First-principles data

| Compound | Space group | Method | Result |
|---|---|---|---|
| ScZr₅C₆ | C2/m | r2SCAN | number of electrons in occupied 3d states per Sc atom 1.8; number of electrons in occupied 4d states per Zr atom 2.7; number of electrons in occupied 2p states per C atom 3.3; DOS-weighted average of E − E_F over occupied C 2p states -2.05 eV |
| Hf₅Sn₃O | P6₃/mcm | r2SCAN | calculated fundamental gap including spin–orbit effects 0.00 eV |
| Ag3Te2 | P-421m | r2SCAN+rVV10 | number of electrons in occupied 4d states per Ag atom 9.8; DOS-weighted average of E − E_F over occupied Ag 4d states -4.40 eV; number of electrons in occupied 5s states per Te atom 1.9; DOS-weighted average of E − E_F over occupied Te 5s states -11.39 eV; number of electrons in occupied 5p states per Te atom 4.6; DOS-weighted average of E − E_F over occupied Te 5p states -2.76 eV |
| CaGa₈ | I4/mmm | r2SCAN | theoretical density 5.77 g/cc |
| SrZrO₃ | R3̄ | r2SCAN | elastic tensor component C11 237 GPa; elastic tensor component C12 123 GPa; elastic tensor component C13 72.0 GPa; elastic tensor component C33 159 GPa; elastic tensor component C44 48.5 GPa; elastic tensor component C14 7.7 GPa |
| NaBaNpBr₆ | P3̄1c | r2SCAN+U | principal component of the electric field gradient at the sodium site -0.027 ×10²¹ V/m²; EFG asymmetry parameter η at the Na site 0.00; magnitude of e²qQ/h at the Na site 0.068 MHz; highest-frequency Na NQR line 0.034 MHz; principal component of the electric field gradient at the barium site 0.087 ×10²¹ V/m²; EFG asymmetry parameter η at the Ba site 0.00 |
| CaPt₅P | P4/mmm | r2SCAN | R at λ = 450 nm 57 %; R at λ = 550 nm 56 %; R at λ = 633 nm 57 %; R at λ = 650 nm 57 % |
| monoclinic SrIrO₃ | - | r2SCAN | DOS at E_F with SOC 0.42 per eV per atom |
| Sr₂AlSnS₅ | Cmc2₁ | r2SCAN | (ρλ)_max (worst transport axis) 77.9 ×10⁻¹⁶ Ω m² |
| La4SnTe2Se | P2/m | r2SCAN+rVV10 | E_form -1.75 eV atom⁻¹ |
| Rb₃GeSe₃ | C2/m | r2SCAN+rVV10 | number of electrons in occupied 4p states per Rb atom 6.0; mean energy of the filled rubidium 4p states measured from the valence band edge -10.65 eV; number of electrons in occupied 4s states per Ge atom 1.3; mean energy of the filled germanium 4s states measured from the valence band edge -8.67 eV; number of electrons in occupied 4p states per Ge atom 2.4; number of electrons in occupied 4p states per Se atom 4.9 |
| Sr₂YSbO₆ | Fm3̄m | r2SCAN | bulk modulus B_0 147 GPa |
| Sr₇Mn₇O₂₀ | P2/m | r2SCAN+U shifted to the HSE06 gap | refractive index for 589 nm light polarised at an angle of 27° to the a-axis 2.89; index of refraction for b-polarized light (589 nm) 2.93; refractive index at 589 nm at 18° to the c axis 6.53 |
| RbCdAuS₂ | Pcca | r2SCAN+rVV10 | energy separation ΔE to the next valence band 0.21 eV |
| SrMnF₄ | Cmcm | r2SCAN+U | total magnetic moment per atom 0.00 μB per atom |
| SiTe | Cmc21 | r2SCAN+rVV10 | electron effective mass 0.25 m₀ |
| Cs₆SrCl₈ | R3̄ | r2SCAN+rVV10 | nearest-neighbour bond length d(Sr–Cl) 2.89 Å; nearest-neighbour bond length d(Cs–Cl) 3.44 Å |
| Cs3RbCd2Br8 | P-3m1 | r2SCAN+rVV10 | calculated direct band gap 4.03 eV |
| CaLa₂VO₆ | R3̄ | r2SCAN+U | nearest-neighbour bond length d(V–O) 1.94 Å; nearest-neighbour bond length d(Ca–O) 2.27 Å; nearest-neighbour bond length d(La–O) 2.38 Å |
| Rb₂TlNpSe₄ | P2/m | r2SCAN+rVV10 | DOS at E_F with SOC 0.30 per eV per atom |
| CaRhPt | Imma | r2SCAN | number of electrons in occupied 4d states per Rh atom 8.5; DOS-weighted average of E − E_F over occupied Rh 4d states -2.12 eV; number of electrons in occupied 5d states per Pt atom 9.1; DOS-weighted average of E − E_F over occupied Pt 5d states -3.41 eV |
| SrCaZnGa | Amm2 | r2SCAN | elastic tensor component C44 15.2 GPa; elastic tensor component C55 25.2 GPa; elastic tensor component C66 28.0 GPa |
| RbAg₂MnBr₈ | P1̄ | HSE06 | magnitude of the largest Mn magnetic moment within atomic spheres 4.50 μB; magnitude of the largest Ag magnetic moment within atomic spheres 0.19 μB |
| Ir₃InB | Pm3̄m | r2SCAN | DOS at E_F with SOC 0.52 per eV per atom |